First-principles data

r2SCAN gives the (110) face of GdHg [Pm-3m, #221] (remark: on (110), with the saddle 1.04 eV below the gas) an energy barrier for dissociating gaseous CO2 on the surface (r²SCAN) of 0.00 eV. r2SCAN gives the (10-11) face of ScNi6Ge4 [R-3m, #166] (remark: on (10−11), with the saddle 0.49 eV below the gas) an energy barrier for dissociating gaseous CO2 on the surface (r²SCAN) of 0.00 eV. r2SCAN gives the (010) face of SrTh3As4 [Pmmm, #47] (remark: on the ThAs side of (010), with the saddle 0.73 eV below the gas) an energy barrier for dissociating gaseous CO2 on the surface (r²SCAN) of 0.00 eV. r2SCAN predicts that the (11-21) face of YCuIn [P-62m, #189] (remark: on the YCu side of (11−21), with the saddle 1.56 eV below the gas) has an energy barrier for dissociating gaseous CO2 on the surface (r²SCAN) of 0.00 eV.